DFT results

Zr at the Σ7 (0001) twist grain boundary in hcp Ru, one solute atom per 1.33 nm²; r2SCAN (remark: not checked against measurements); E(solute at its most stable site on either fracture surface) − E(solute on a substitutional site in bulk Ru): -1.49 eV